First-principles data

Crystal & System & Method & Remark & Common logarithm of the fraction of sites occupied by the intact molecule at equilibrium at 250 °C, disregarding reactions \\
\hline
amorphous SiO$_{2}$ with a methylated surface, used as a model of SiOCH, having 2.8 Si-CH$_{3}$ and 1.4 OH per square nanometer & BCl3 adsorbed, at a gas pressure of 10 Pa, in a 1.45 nm² simulation cell & transition-state theory on optB88-vdW//r2SCAN+rVV10 & not checked against measurements; one patch of a glass that a learned potential made; the slab may have a lower form & -9.2 \\